Computed values

According to PBE+U, trigonal VMn2Cs3O8 [P-3m1, trigonal] has a lattice constant a of 5.811 Å and a c of 8.529 Å.
At the r2SCAN meta-GGA level, monoclinic Y2K2S3O [Pm, monoclinic] shows a formation energy per atom of -2.35 eV per atom.
According to DFT (PBE), D022 tantalum trialuminide [I4/mmm, tetragonal] (+2% uniaxial deformation along [001]) has a lattice constant a of 3.850 Å, a c of 8.745 Å, a ρ of 6.710 g/cm^3, a mean NN distance of 2.722 Å, a shortest center-to-vertex distance in the Al coordination polyhedron of 2.722 Å and a longest Al–X distance (X = first-shell neighbor) of 2.913 Å. Experiment gives unstrained TaAl3 (D0_22, I4/mmm) a = 5.433 Å (enlarged cell, a is sqrt2 times conventional). Experiment gives unstrained TaAl3 (I4/mmm) a density of 7.02 g/cm³ (298 K).
At the MS2 level, orthorhombic Nb2CN [Cmmm, orthorhombic] shows a density of states within about 0.4 eV of the Fermi energy of 0.382 states/eV per atom.